Computed values

formula & symmetry & case & method & summed spin population Σρ(Be) [electrons] & summed spin population Σρ(Ga) [electrons] & summed spin population Σρ(N) [electrons] \\
\hline
wurtzite gallium nitride & P63mc & beryllium-beryllium pair (Be_Ga–Be_Ga), charge -1, spin 1/2, about Cs symmetry & PBEsol on HSE06 geometries & 0.01 & 0.01 & 0.98 \\